First-principles data

1. Ru2Cr [C2/m], -1.2% (001) biaxial strain: rev-vdW-DF2 mean density of states in a window of roughly ±0.2 eV centred on E_F 1.039 states/eV per atom
2. NiPtCo4Fe4 [Amm2]: mBEEF mean density of states in a window of roughly ±0.2 eV centred on E_F 0.677 states/eV per atom, spin polarization ratio near the Fermi energy -62.42 %, largest on-site spin moment 2.965 μ_B
3. Cu2YLaSi2 [P-3m1]: optB86b-vdW+U mean density of states in a window of roughly ±0.2 eV centred on E_F 0.336 states/eV per atom
4. Mg4HgTe5 [R-3m], at 4 GPa: r²SCAN mean density of states in a window of roughly ±0.2 eV centred on E_F 0.147 states/eV per atom
5. Ca3ScNSb2 [Immm], -0.5% uniaxial strain along [010]: BEEF-vdW mean density of states in a window of roughly ±0.2 eV centred on E_F 0.026 states/eV per atom, ΔE vs. the undeformed cell 0.232 meV atom⁻¹, applied uniaxial stress (σ > 0 for tension) -0.568 GPa
6. CoPtSr2Si2 [P-4m2], -0.8% (001) biaxial strain: GGA-PBEsol mean density of states in a window of roughly ±0.2 eV centred on E_F 0.428 states/eV per atom, ΔE vs. the undeformed cell 0.966 meV atom⁻¹, direction-averaged in-plane stress σ_ip (positive for tension) -1.013 GPa
7. SnIrTe4 [P2/m]: HSE mean density of states in a window of roughly ±0.2 eV centred on E_F 0.295 states/eV per atom
8. Y2NbCu6 [P6/mmm]: GGA-PBEsol mean density of states in a window of roughly ±0.2 eV centred on E_F 0.640 states/eV per atom, Hill-averaged shear modulus G_H 44.00 GPa, polycrystalline Young's modulus (Hill) 116.8 GPa, elastic stiffness constant C11 200.8 GPa, elastic stiffness constant C12 109.6 GPa, elastic stiffness constant C13 73.93 GPa
9. CuAgPtCo [Pmm2], fixed CoNiAgCu cell: HSE12s mean density of states in a window of roughly ±0.2 eV centred on E_F 0.320 states/eV per atom, spin polarization ratio near the Fermi energy -29.05 %, largest on-site spin moment 2.720 μ_B
10. Mn2LaGeSi [I4mm], +1.5% (001) biaxial strain: AM05 mean density of states in a window of roughly ±0.2 eV centred on E_F 0.637 states/eV per atom, spin polarization ratio near the Fermi energy -18.06 %, largest on-site spin moment 1.840 μ_B
11. CuY2Ge6 [Amm2]: r²SCAN mean density of states in a window of roughly ±0.2 eV centred on E_F 0.212 states/eV per atom
12. IrZrAs [P4/nmm]: DFT-LDA mean density of states in a window of roughly ±0.2 eV centred on E_F 0.692 states/eV per atom
13. Zn5AgIr2 [I4/mmm], uniaxial strain ε = -1% along [100]: DFT-LDA mean density of states in a window of roughly ±0.2 eV centred on E_F 0.373 states/eV per atom
14. Cd2Sn2PbTe5 [I4mm]: r2SCAN-L mean density of states in a window of roughly ±0.2 eV centred on E_F 0.117 states/eV per atom
15. Ga3BN2P2 [Pm]: GGA-PBEsol mean density of states in a window of roughly ±0.2 eV centred on E_F 0.183 states/eV per atom
16. Sn2Te3 [R-3m], (0001)-plane biaxial strain: +3.6%, cell clamped out of plane: r²SCAN mean density of states in a window of roughly ±0.2 eV centred on E_F 0.546 states/eV per atom